Task: estimate the r2SCAN+U result for Sc2VF9 [Cmmm, orthorhombic].
Answer: calculated band gap E_g 1.9 eV

Q: What does r2SCAN+rVV10 give for KCo2Se2 [Pnma]?
A: The calculated density is 5.17 g/cm3, the E_hull (compound itself excluded from the hull) is 122 meV/atom, the cohesive energy (E_coh) is 3.76 eV per atom and the density of states at the Fermi level is 0.23 per eV per atom.

Task: estimate the DFT-r2SCAN result for FeS [P321].
Answer: maximum atomic magnetic moment μ_max 3.19 Bohr magnetons and magnetic polarization J 0.00 T
Measurements on FeS (hexagonal) find an ordered moment of 4 μB (for Fe, neutron diffraction).

Task: estimate the r2SCAN+U result for Cr2OsO6 [P4_2/mnm, tetragonal].
Answer: magnetic moment per atom 0.0 μ_B/atom

Q: What does DFT-r2SCAN give for Th2CoSi3 [P6/mmm, hexagonal]?
A: The calculated density is 8.51 g/cm3, the E_hull (compound itself excluded from the hull) is -36 meV/atom, the cohesive energy (E_coh) is 5.89 eV per atom and the density of states at the Fermi level is 0.30 per eV per atom.

Task: estimate the DFT-r2SCAN result for K2Mn3P3 [Imm2] (remark: the magnetic order is undecided).
Answer: magnetic moment per atom 0.5 μ_B/atom

Q: What does DFT-HSE06 give for Tl5Tm2Bi3Te10 [Cmcm, orthorhombic] (remark: 4f levels left out)?
A: The calculated E_g (direct) is 1.38 eV.

Task: estimate the DFT-r2SCAN result for KBaAsO4 [Pnma, orthorhombic].
Answer: formation energy per atom -2.3 eV per atom

Q: What does r2SCAN+U give for CsNi2F6 [Fd-3m, cubic]?
A: The mean atomic volume is 15 Å³/atom.

Task: estimate the DFT-r2SCAN result for Ta6CN2 [P-31m, trigonal].
Answer: calculated density 15.46 g/cm3, E_hull (compound itself excluded from the hull) 13 meV/atom, cohesive energy (E_coh) 8.12 eV per atom and density of states at the Fermi level 0.30 per eV per atom

Task: estimate the DFT-r2SCAN result for the (103) surface of LaMgAl [Imma].
Answer: surface energy σ 1.0 J m⁻²

Task: estimate the r2SCAN+rVV10 result for Cs2SrTa2O7 [I4/mmm, tetragonal].
Answer: formation energy per atom -3.0 eV per atom

Q: What does r2SCAN+U give for RbFe2O4 [P6_322, hexagonal]?
A: The magnetic moment per atom is 0.0 μ_B/atom.

Q: What does r2SCAN linear response give for CaFe2Se4 [I422, tetragonal]?
A: The spin-wave bandwidth (linear response) is 199 meV, the paramagnetic Curie temperature θ_p from linear-response theory is -1711 K, the spin-wave velocity (linear response) is 99.3 km s⁻¹ and the T_N^MFA (linear response) is 1605 K.

Task: estimate the DFT-PBE result for FeNiGe [Pnma, orthorhombic].
Answer: formation energy per atom -0.1 eV per atom

Q: What does DFT-PBE give for VBO3 [P-1]?
A: The calculated density is 4.49 g/cm3, the E_hull (compound itself excluded from the hull) is 65 meV/atom and the cohesive energy (E_coh) is 6.46 eV per atom.